Simulation summary

Calculations on ScHfMo4 [F-43m] with r²SCAN yield a N(EF) of 0.72 per eV per atom.
With r2SCAN+U, we obtain for olivine-type MnCaSiO4 a m*h,b of 12 m_e, a hole effective mass along [001] of 15 m_e and a hole effective mass along [100] of 24 m_e.